Calculated properties

crystal  space group  case  functional  remark  result  experiment
BaHg  Pm-3m  -  GGA-PBE  -  lattice constant a 4.210 Å  a = 4.133 Å (CsCl type)
Mg4SnSiO8  F-43m  -  HSEsol  -  calculated band gap 4.90 eV  -
Sn3Si2GeC6  Cm  -  GGA-PBE  doubtful  electron effective mass 0.32 m_e  -
Sc2CO  R-3m  (10-10) surface, 5.6 Å film  SevenNet-l3i5 (machine-learned potential)  -  surface energy 2.38 J/m2  -
ScAg2  I4/mmm  (110) face, film 7.6 angstroms in thickness  PET-OMAD-S (machine-learned potential)  -  surface energy 1.20 J/m2  -
Al3InGa2N6  P1  -  r²SCAN  doubtful: it includes the strain energy of another functional's geometry  energy of mixing from AlGaN2 and AlInN2 in the Cm structure 13.57 meV/atom  -
CdZnSSe  P3m1  (11-20) surface, 6.0 Å film  HSE06@PBE  -  ionization potential 6.55 eV  -
FeCoNi  I4mm  (100) surface, 4.9 Å film  BLYP  -  work function 3.83 eV  -
monoclinic Cu2SnS3  -  (010) face, film 16.9 angstroms in thickness  r²SCAN  -  electron affinity 4.73 eV  -
FeB-type TiSi  -  (100) face, film 9.8 angstroms in thickness  vdW-DF-C09  -  density of states within about 0.2 eV of the Fermi level 0.564 states/eV per atom  -
HgCdSe2  P3m1  (11-20) face, film 4.4 angstroms in thickness  HSEsol  -  ionization potential 6.34 eV  -
In2PAs  R3m  Ge_In defect (next to 1 As and 3 P), 1 of 14 replaced  GGA-PBE  -  lattice constant a 4.288 Å; lattice constant c 21.02 Å; mean distance from the doped site to its 4 nearest neighbours 2.490 Å; change in volume per atom -0.787 %  -
SrCaOsH6  F-43m  Re substituting for Os, 1 in 4  r²SCAN  -  substitution energy 2.21 eV  -
Pt7Au  Fm-3m  Pb_Pt defect (next to 12 Pt), 1 of 28 replaced  GGA-PBEsol  -  density of states within about 0.4 eV of the Fermi level 1.157 states/eV per atom  -
ZnCl2  I-42d  (110) face, film 6.2 angstroms in thickness  GGA-PBE  -  ionization potential 7.64 eV  -
Si  -  (110) face, hydrogen-terminated film, 15.4 Å thick  optB88-vdW  -  calculated band gap 1.02 eV  bulk Si (adamantine, Fd-3m): band gap 1.12 eV (300 K)
Sr2ZrTiO6  Fm-3m  -  HSE  -  calculated band gap 3.94 eV  -
ZnPO3  R3  -  SevenNet-0+D3(BJ) (machine-learned potential)  -  highest zone-centre vibration of the computed cell 1173 cm⁻¹  -
MoPt2Si3  Pmc21  neutral Si_i defect, supercell size: 24 atoms, reference: pure elements  MACE-MPA-0 (machine-learned potential)  -  formation energy 2.28 eV  -
AuMg  -  slab cut parallel to the (110) plane, with a thickness of about 9 Å  GGA-PBEsol  -  work function 4.10 eV  -
Ti2CN  R-3m  O substituting for C, 14.3% O  r²SCAN  -  density of states within about 0.4 eV of the Fermi level 0.319 states/eV per atom  -
Bi3SbSe2Te4  Cm  Sn_Bi defect (site 3 of 3), 1 of 9 replaced  PBE+D3(BJ)  doubtful: the moment doesn't fit the electron count, so bands are partly filled on this k-mesh  net spin moment of the cell 0.545 μB; largest spin moment on one atom 0.067 μB  -
baddeleyite (ZrO2)  -  (001) face, film 5.2 angstroms in thickness  DFT-LDA  -  electron affinity 3.68 eV  ZrO2 (phase not stated): electron affinity 2.5 eV
lautite (CuAsS)  Pnma  (100) surface, 22.9 Å film  r²SCAN  -  ionization potential 4.44 eV  -